DFT results

RPBE gives TaBe2C2 (space group P-3m1) (compare: mixture) a RPBE band gap of 0.00 eV. DFT-r2SCAN gives La7PmBi7O29(IO3) (space group P1) a bulk elastic modulus of 116 GPa. r2SCAN+rVV10 predicts that a neutral missing Hg atom in MgHgTe2 (space group P3m1) has a change in total supercell magnetisation on introducing a vacancy of 0.00 Bohr magnetons. DFT-HSE06 gives Ca10V6O25 (space group P-6) a computed energy band gap of 3.75 eV. DFT-r2SCAN predicts that CoGa3Si2O10 (space group P21212) has an average volume per atom of 11.3 Å3/atom. r2SCAN+rVV10 gives the (100) surface of ZnBe3Te4 (space group Pmn21) a specific surface energy of 0.49 J m-2. DFT-HSE06 predicts that MgNiGeO4 (space group Imma) has a computed minimum direct energy gap of 4.15 eV. DFT-HSE06 predicts that Cs4TaV2PN8 (space group I-42d) has a computed energy band gap of 2.11 eV.